carbon dangling bond (C on a top-layer Si site, with three C neighbors) near the interface between SiO2 and the polar faces of 4H-SiC (model 4), 0.9 Å into the 4H-SiC from interface 1, the Si face, (0001), of 4H-SiC against SiO2, total charge 0, reaction: among the atoms of C• + NH3, a step that breaks Si-N and forms C-N by hybrid DFT (HSE06) (remark: one path at one site in one model; not checked against measurements) -> energy of the reaction-path starting point relative to the neutral dangling bond and NH3 at infinite separation 0.49 eV
the reaction N2* → 2 N* on Mo/N-terminated β-Mo2N(001) by optB88-vdW//rev-vdW-DF2 (remark: the same calculation in rev-vdW-DF2 missed its lab check; the barrier may be too low, as DFT didn't follow the whole path) -> barrier height from the adsorbed reactant to the transition state 1.39 eV, transition-state level on the energy profile, with the gas-phase reactant as zero 0.02 eV
hydroxylated monoclinic HfO2(-111), with 2.3 terminal OH and 2.3 bridging OH per nm², surface O atom (bonded to 3 Hf, and to Hf of the adsorbate; 1.3 Å below the adsorbate-free surface's top heavy atom) beside the adsorbed product of the step O-H* + HfCp(NMe2)3 → O-Hf(NMe2)3* + CpH, coverage 0.76 per nm² by PBEsol ΔSCF on r2SCAN+rVV10 geometries (remark: its lab check passed, but had no case like this; the product may have lower forms) -> O 1s BE (vs. E_vac of the adsorbate-free surface, one-point calibration to experiment) 535.25 eV, O 1s core-level shift with respect to the substrate line -0.10 eV
neutral Si atom interacting with a neutral P atom in vacuum, lowest electronic state found by scalar-relativistic r2SCAN -> excitation energy from the lowest to the next electron configuration found at 0.45 Å 0.94 eV, excitation energy from the lowest to the next electron configuration found at 1.8 Å 0.64 eV
amorphous Si3N4 with surface densities of 4.3 NH2 and 4.3 NH per nm², inhibitor layer of dichlorodimethylsilane (bound by SiMe2Cl2 + H* → SiC2H6Cl* + HCl), 1.16 nm² cell by HSE06-D3(BJ)//r2SCAN+rVV10 (remark: r2SCAN+rVV10 missed its lab check on layers' densities and losses; one patch of a glass that a learned potential made; the slab has a lower form) -> reaction energy per newly adsorbed molecule as the surface density rises from 0 to 0.9 molecules/nm² -0.38 eV, reaction energy per newly adsorbed molecule as the surface density rises from 0.9 to 1.7 molecules/nm² -0.15 eV, reaction energy per newly adsorbed molecule as the surface density rises from 1.7 to 2.6 molecules/nm² 0.05 eV, reaction energy per newly adsorbed molecule as the surface density rises from 2.6 to 3.4 molecules/nm² 0.78 eV
the reaction IrO(EtCp)* → IrO* + (EtCp)* on Ir(211) by r2SCAN+rVV10//rev-vdW-DF2 (remark: this method puts whole depositions too far uphill) -> reaction energy with each species adsorbed separately -0.99 eV
4H-silicon carbide, H–N defect pair (H_i–N_i), 4H polytype, charge +1, Cs symmetry, local vibrational mode: the 3rd highest of 5, mainly a stretch of C-N by DFT (r2SCAN) -> change in harmonic vibrational frequency on ¹⁵N labelling of the ¹⁴N atom of the defect -21.4 cm-1, ¹²C→¹³C isotope shift of the harmonic frequency for one C atom 1.09 Å from the defect's H -27.6 cm-1
the reaction MoH2Cp2* → MoHCp2* + H* on Mo(110) precovered with 11.4 NH per nm², 1.75 nm² cell by RPBE//rev-vdW-DF2 (remark: it may split as it lands; the reactant is unbound in this method, so this means little) -> barrier height from the adsorbed reactant to the transition state 2.81 eV
amorphous In-Ga-Zn-O (In:Ga:Zn = 5:1:6), Zn atom (neighbours O at 1.97, 1.98 and 2.12 Å; H at 1.60 Å; nearest metal Zn at 2.59 Å; 1.6 Å from the defect) at interstitial H (charge -1; as H on metal; nearest metals Zn at 1.6 Å, Zn at 1.7 Å, In at 2.7 Å, In at 3.4 Å and Ga at 3.6 Å) by HSE06 ΔSCF on r2SCAN geometries (remark: not checked against measurements; a learned potential made the glass; usually not the lowest form at this charge; includes a lasting rearrangement of the glass; without the cell's charged background, about 0.2 eV higher per unit of positive charge) -> Zn 2p XPS binding energy shift vs. the mean over Zn atoms in the defect-free film 0.15 eV
SiH3CH3 on Si-terminated tetragonal MoSi2(112) in the presence of preadsorbed fluorine (14.5 × 10¹⁴ atoms/cm²), 1.24 nm² cell by rev-vdW-DF2 (remark: the surface itself rearranges; the layer has a lower arrangement that the search missed; may include a further rebuilding of the surface) -> C–H bond distance in the adsorbate 1.10 Å, C–Si bond distance in the adsorbate 1.88 Å, Si–H bond distance in the adsorbate 1.49 Å
bare Pt(111) surface, C atom (in C9H9O3Ru; bonded to 2 H, C and Ru; C-C 1.44 Å, C-Ru 2.20 Å) of the adsorbed product of the step Ru(dmbd)(CO)3 → C9H9O3Ru* + H* (Ru(dmbd)(CO)3 dissociates at a C-H bond of one of the diene's methyls; dmbd = 2,3-dimethylbutadiene), coverage 0.94 per nm² by PBEsol ΔSCF on r2SCAN+rVV10 geometries (remark: its lab check passed, but had no case like this; the program warned about the relaxation's electronic state; the product may have lower forms) -> binding energy of the C 1s photoemission line (zero at the Fermi level, calibrated using one measured line) 283.44 eV
elementary step Ru(CO)3* + * → Ru(CO)2* + CO* on Al-terminated RuAl(100) by optB88-vdW//rev-vdW-DF2 (remark: this method puts whole depositions too far uphill) -> reaction energy with each species adsorbed separately 0.87 eV